{"formula": "SnO", "case": "sheet, +0.5% biaxial strain in its plane", "xc": "PBE", "CBM depth below vacuum [eV]": 2.82}
{"formula": "HfSe2", "case": "sheet", "xc": "HSE06", "CBM depth below vacuum [eV]": 4.78}
{"formula": "GeSb₂STe₃", "case": "isolated sheet, +3% in-plane uniaxial strain perpendicular to the shortest lattice vector, other dimensions fixed", "xc": "HSE03", "remark": "doubtful", "CBM depth below vacuum [eV]": 5.00}
{"formula": "bismuth telluride", "case": "isolated sheet, +2% equibiaxial in-plane strain", "xc": "PBE", "CBM depth below vacuum [eV]": 4.78}
{"formula": "GeSc₂Se₂Te₂", "case": "isolated sheet", "xc": "PBE", "remark": "doubtful", "CBM depth below vacuum [eV]": 5.75}
{"formula": "cobalt(II) bromide", "case": "isolated sheet", "xc": "r²SCAN", "CBM depth below vacuum [eV]": 5.15}
{"formula": "arsenic telluride", "case": "isolated sheet, uniaxial strain of +1.5% parallel to the shortest primitive vector", "xc": "PBE", "CBM depth below vacuum [eV]": 4.10}
{"formula": "CuBr", "case": "sheet", "xc": "HSE06", "CBM depth below vacuum [eV]": 3.11}
{"formula": "ordered MoSe₀.₅Te₁.₅", "case": "isolated sheet, +1% in-plane uniaxial strain perpendicular to the shortest lattice vector, other dimensions fixed", "xc": "r²SCAN", "remark": "doubtful", "CBM depth below vacuum [eV]": 3.63}
{"formula": "MoSSe", "case": "sheet, +2% biaxial strain in its plane", "xc": "PBEsol", "remark": "doubtful", "CBM depth below vacuum [eV]": 3.93}
{"formula": "ordered W₀.₅Mo₀.₅S₁.₅Se₀.₅", "case": "isolated sheet, in-plane uniaxial ε = -1.6%, ⊥ shortest lattice translation", "xc": "PBEsol", "remark": "doubtful", "CBM depth below vacuum [eV]": 4.06}
{"formula": "In₂SbBr", "case": "isolated sheet, at the lattice parameters of In₂SbCl", "xc": "RPBE", "CBM depth below vacuum [eV]": 3.19}